Simulation summary

At the ωB97X-D3(BJ) level, gaseous Y(OEt)3⁻ (doublet, anion of: triethoxoyttrium) shows a centre-to-ligand Y–O distance of 2.071 Å, a smallest O–Y–O bond angle of 109 ° and a largest oxygen–yttrium–oxygen bond angle of 111 °.